## Ir(CH3C(O)CC(CH3)O)(acac)2 adsorbed on Ir(111), acac: acetylacetonate
RPBE//rev-vdW-DF2 results
remark: the same calculation in rev-vdW-DF2 missed its lab check
reaction energy to form it from solid iridium and gaseous CH4, H2O and H2: 22.19 eV

## InGaZnO4 in the amorphous phase, O atom (bonded to 1 Ga and 3 Zn; 2.99 Å from the defect) at interstitial H (charge +1; as a hydroxyl; nearest metals Zn at 2.3 Å, Zn at 2.3 Å, Zn at 2.6 Å, Zn at 2.6 Å and In at 2.8 Å)
LAK on r2SCAN geometries results
remark: such values missed their lab check; a learned potential made the glass
C_Q (e²qQ/h) of ¹⁷O: 1.67 MHz

## low-density amorphous SiO2, one Xe atom
transition-state theory on PBE0-D3(BJ) on r2SCAN+rVV10 geometries results
remark: not checked against measurements; the glass is a bond-switching model; may hold only below about 10^4 Pa; uncertain by an order of magnitude or more; a real film may be far more permeable; in some cells the top is approximate, as no saddle converged
log10 of the permeation coefficient in mol/(m·s·Pa) (low-pressure limit, 25 °C, median of 5 cells): -20.8

## step in which adsorbed CH2CCHCH and adsorbed O react to give adsorbed CHCHCCH and adsorbed OH on Ru(10-15)
harmonic transition-state theory on r2SCAN+rVV10//rev-vdW-DF2 results
remark: the same calculation in rev-vdW-DF2 missed its lab check on barriers
log10 of the forward rate constant in s⁻¹ at 200 °C, per site at unit coverages: -1.0
log10 of the forward rate constant in s⁻¹ at 300 °C, per site at unit coverages: 1.4
log10 of the forward rate constant in s⁻¹ at 400 °C, per site at unit coverages: 3.2
log10 of the backward rate constant in site⁻¹ s⁻¹ at 300 °C and unit coverages: 1.4

## unsupported 8-cation-layer (111) slab cleaved from ferroelectric o-HfO2 (Pca21), polar axis along c, 4 O per surface replaced by 2 F each, per 45 Å² cell
r2SCAN+rVV10 results
remark: not checked against measurements
cation Bader charge averaged over cation layer 1 (layer 1 at the positive polar face): 2.72 e
cation Bader charge averaged over cation layer 2 (layer 1 at the positive polar face): 2.67 e
cation Bader charge averaged over cation layer 3 (layer 1 at the positive polar face): 2.66 e
cation Bader charge averaged over cation layer 4 (layer 1 at the positive polar face): 2.66 e
cation Bader charge averaged over cation layer 5 (layer 1 at the positive polar face): 2.66 e
cation Bader charge averaged over cation layer 6 (layer 1 at the positive polar face): 2.66 e

## CH3OH* decomposition to CH3O* + H* on the Si termination of C49-TiSi2(021) in the a < c < b cell setting
RPBE//rev-vdW-DF2 results
activation energy from the adsorbed reactant: 0.69 eV
transition-state energy relative to the gas-phase reactant: 0.63 eV